A freestanding (110) thin film (t = 1.9 nm) of RuAl (Pm-3m, no. 221) (slab of 9 atomic layers, ordered F adlayer (7.9 atoms/nm²) on the top surface) was studied in r²SCAN, where its height of F above the film's highest atom equals 1.28 Å and its shortest distance from adsorbed F to Al equals 1.97 Å.